* gas-phase HCl activation by Ru(C₆H₆) through oxidative addition to yield RuH(C₆H₆)Cl: ωB97X-D3(BJ) R_Cl–H (reacting bond in reactant 2) 1.28 Å, Cl–H Mayer bond order in the second reactant (reacting bond) 0.99, Hirshfeld charge on Cl in the second reactant -0.13 e
* the reactant complex of the gas-phase oxidative addition IrCl3 + HCl → IrHCl4, triplet: ωB97X-D3(BJ) distance between the Cl and H atoms whose bond is broken in the reaction 1.30 Å, Mayer bond order (MBO) of the Cl–H bond cleaved during the reaction 0.90, r(Ir–Cl) for the bond made in the reaction 2.39 Å, MBO of the Ir–Cl bond that forms in the reaction 0.49, r(Ir–H) for the bond made in the reaction 2.78 Å, MBO of the Ir–H bond that forms in the reaction 0.00
* oxidative addition [Ir(Me-amd)(CO)₂] + HCl → [IrH(Me-amd)Cl(CO)₂] in the gas phase, Me-amd: N,N'-dimethylacetamidinate: ωB97X-D3(BJ) (remark: the path may end in a higher isomer of the product) Cl–H distance in the product (broken bond) 4.02 Å, Mayer's bond order for the ruptured chlorine-hydrogen bond in the reaction product 0.10, product Ir-Cl bond length (bond formed by the reaction) 2.45 Å, MBO(Ir–Cl) for the new bond in the product 0.60, product Ir-H bond length (bond formed by the reaction) 1.58 Å, MBO(Ir–H) for the new bond in the product 0.80
* abstraction SiH₂I₂(g) + Cl(g) → SiHI₂(g) + HCl(g): ωB97X-D3(BJ) Cl-H distance (new bond, second product) 1.28 Å, Cl–H Mayer bond order in the second product (new bond) 0.99, partial atomic charge of chlorine in the second product (Hirshfeld method) -0.13 e
* gas-phase HCl activation by Pt(CH₃)₂ through oxidative addition to yield PtH(CH₃)₂Cl: ωB97X-D3(BJ) Cl–H distance in the product (broken bond) 3.64 Å, Mayer's bond order for the ruptured chlorine-hydrogen bond in the reaction product 0.06, product Pt-Cl bond length (bond formed by the reaction) 2.30 Å, MBO(Pt–Cl) for the new bond in the product 0.79, product Pt-H bond length (bond formed by the reaction) 1.52 Å, MBO(Pt–H) for the new bond in the product 0.83
* the transition state of the gas-phase oxidative addition Ru(CH2CHCHCH2)(CO)2 + HCl → RuH(CH2CHCHCH2)Cl(CO)2, singlet path: ωB97X-D3(BJ) Cl-H distance (breaking bond) 1.63 Å, Mayer bond order of the breaking Cl–H bond 0.38, r(Ru–Cl) for the bond being formed 2.49 Å, Mayer bond order between the bond-forming Ru and Cl atoms 0.60, r(Ru–H) for the bond being formed 1.66 Å, Mayer bond order between the bond-forming Ru and H atoms 0.50